DFT results

Q: What does PET-OMat-S (machine-learned potential) give for HfNb3C4 (Pm-3m)?
A: The volume per atom is 11.7 A^3/atom.

Task: estimate the HSE06 result for TaWRu6 (P4/mmm).
Answer: volume per atom 14.1 A^3/atom

Task: estimate the PBEsol result for Cd2Fe3Si (R-3m).
Answer: volume per atom 13.8 A^3/atom

Q: What does GAM give for SrCu2Se2 (P-3m1)?
A: The volume per atom is 23.4 A^3/atom.